ordered Sc0.125Ga0.875N in Cm, No. 8 was studied in DFT (r2SCAN), where its cell volume per atom equals 11.7 Å³ per atom.
Tl2Pb2O3 in P2_1/c, No. 14 was studied in DFT (r2SCAN), where its cell volume per atom equals 22.4 Å³ per atom.